breakup of the free negative ion TaO(OH)2⁻ into Ta(OH)2⁻ and O fragments / ωB97M-V//ωB97X-D3(BJ) (remark: not checked against measurements) / fragmentation energy at 0 K: 8.43 eV
gas-phase reaction SiH2FI⁻ → SiH2F + I⁻ / ωB97M-V//ωB97X-D3(BJ) (remark: not checked against measurements) / fragmentation energy at 0 K: 0.77 eV
gas-phase dissociation GeMe(NMe2)⁻ → Ge(NMe2) + CH3⁻ / ωB97M-V//ωB97X-D3(BJ) (remark: not checked against measurements) / fragmentation energy at 0 K: 2.71 eV
gas-phase fragmentation reaction [MnBr(CO)4]⁺ → [CO]⁺ + MnBr(CO)3 / ωB97M-V//ωB97X-D3(BJ) (remark: not checked against measurements; far from the other functionals) / fragmentation energy at 0 K: 7.84 eV
gas-phase reaction Fe(OH)⁺ → Fe + OH⁺ / ωB97M-V//ωB97X-D3(BJ) (remark: not checked against measurements) / fragmentation energy at 0 K: 8.77 eV
gas-phase dissociation GeCl2(NHMe2)⁺ → GeCl2 + HNMe2⁺ / ωB97M-V//ωB97X-D3(BJ) (remark: not checked against measurements) / fragmentation energy at 0 K: 0.97 eV
gas-phase dissociation AsPhCl2⁺ → AsPhCl + Cl⁺ / ωB97M-V//ωB97X-D3(BJ) (remark: not checked against measurements) / fragmentation energy at 0 K: 7.11 eV
reaction TiCl(OH)2⁺(g) → Ti(OH)2(g) + Cl⁺(g) / ωB97M-V//ωB97X-D3(BJ) (remark: not checked against measurements) / fragmentation energy at 0 K: 9.73 eV
the gas-phase dissociation ZnCl(O2CH)⁺ (rearranged) → Zn(O2CH)⁺ + Cl / ωB97M-V//ωB97X-D3(BJ) (remark: not checked against measurements) / fragmentation energy at 0 K: 1.90 eV
gas-phase dissociation nBuOH⁺ (rearranged) → CH2CH2OH + C2H5⁺, parent molecule: 1-butanol / ωB97M-V//ωB97X-D3(BJ) (remark: not checked against measurements) / fragmentation energy at 0 K: 2.32 eV
dissociation of ZnI⁻ into Zn and I⁻ in the gas phase / ωB97M-V//ωB97X-D3(BJ) (remark: not checked against measurements) / fragmentation energy at 0 K: 0.39 eV
the gas-phase dissociation c-Si6H12⁺ → H11Si6 (SMILES [SiH]1[SiH2][SiH2][SiH2][SiH2][SiH2]1) + H⁺, parent molecule: cyclohexasilane / ωB97M-V//ωB97X-D3(BJ) (remark: not checked against measurements) / fragmentation energy at 0 K: 8.35 eV
the gas-phase dissociation Hguan⁺ → (CH3)2NC(NH)NCH(CH3)2 + iPr⁺, parent molecule: N,N'-diisopropyl-N'',N''-dimethylguanidine / ωB97M-V//ωB97X-D3(BJ) (remark: not checked against measurements) / fragmentation energy at 0 K: 3.43 eV
the gas-phase dissociation SbClBr2⁺ → SbClBr + Br⁺ / ωB97M-V//ωB97X-D3(BJ) (remark: not checked against measurements) / fragmentation energy at 0 K: 4.42 eV
gas-phase dissociation nHexNH2⁺ → CH3CH2CH2CH2CH2 + CH2NH2⁺, parent molecule: hexylamine / ωB97M-V//ωB97X-D3(BJ) (remark: not checked against measurements) / fragmentation energy at 0 K: 1.16 eV
gas-phase fragmentation reaction [SnCl2(OH)2]⁺ → [OH]⁺ + SnCl2(OH) / ωB97M-V//ωB97X-D3(BJ) (remark: not checked against measurements) / fragmentation energy at 0 K: 5.72 eV
fragmentation of gaseous CHFI⁺ to CHI⁺ and a neutral F atom / ωB97M-V//ωB97X-D3(BJ) (remark: not checked against measurements) / fragmentation energy at 0 K: 5.41 eV
the gas-phase dissociation WOCl2⁺ → WCl2⁺ + O / ωB97M-V//ωB97X-D3(BJ) (remark: not checked against measurements) / fragmentation energy at 0 K: 6.82 eV
gas-phase dissociation B(allyl)Cl2⁺ → B(allyl)Cl⁺ + Cl / ωB97M-V//ωB97X-D3(BJ) (remark: not checked against measurements) / fragmentation energy at 0 K: 2.41 eV
gas-phase fragmentation reaction [RuCl(CO)]⁺ → [CO]⁺ + RuCl / ωB97M-V//ωB97X-D3(BJ) (remark: not checked against measurements) / fragmentation energy at 0 K: 7.30 eV
gas-phase reaction OsOF⁻ → OsO + F⁻ / ωB97M-V//ωB97X-D3(BJ) (remark: not checked against measurements; a ground state's spin is unsure; spin-contaminated; lacks the spin-orbit correction) / fragmentation energy at 0 K: 4.96 eV
the gas-phase dissociation SiH3(NSi2H6)⁺ → SiH2(NSi2H6)⁺ + H / ωB97M-V//ωB97X-D3(BJ) (remark: not checked against measurements) / fragmentation energy at 0 K: 1.26 eV
gas-phase dissociation AlMe(O2CH)⁺ → AlMe + O2CH⁺ (rearranged) / ωB97M-V//ωB97X-D3(BJ) (remark: not checked against measurements) / fragmentation energy at 0 K: 5.39 eV
the gas-phase dissociation Mo(NtBu)2F2⁺ → Mo(NtBu)2F + F⁺ / ωB97M-V//ωB97X-D3(BJ) (remark: not checked against measurements) / fragmentation energy at 0 K: 14.56 eV